Formula, Symmetry, Method, "Lattice contribution to the thermal conductivity at 300 K, maximized over direction (Boltzmann equation, r2SCAN functional) [W/mK]"
Mg2TeSe, R3m, r2SCAN+rVV10, 13.10